First-principles data

| Compound | System | Functional | Remark | Result |
|---|---|---|---|---|
| silicon (100) surface in the 2×1 reconstruction with one iodine atom at each end of every dimer | etch step (*Si)2(*SiI)SiI + HI(g) → (*Si)(*SiI)SiI2 + *SiH (HI breaking the Si-Si back bond), cell area 1.18 nm² | rev-vdW-DF2//r2SCAN+rVV10 | r2SCAN+rVV10 missed its lab check on barriers; a lower path may exist; includes the strain of a crowded layer | activation barrier (from the adsorbed state) 2.62 eV; transition-state energy (relative to the separated reactants) 2.38 eV; reverse barrier 1.24 eV; overall barrier (largest rise from any state to a later one) 2.62 eV |
| methylated amorphous SiO₂ with 2.8 × 10¹⁴ Si-CH₃/cm² and 1.4 × 10¹⁴ OH/cm² (SiOCH model) | reaction O-H* + CoCp(CO)2 → O-Co(CO)2* + CpH (CoCp(CO)2 = dicarbonyl(cyclopentadienyl)cobalt), surface cell area 1.45 nm² | r2SCAN+rVV10 | this method missed its lab check on barriers; one patch of a glass that a learned potential made; the slab may have a lower form | activation barrier (from the adsorbed state) 1.86 eV; transition-state energy (relative to the separated reactants) 1.12 eV |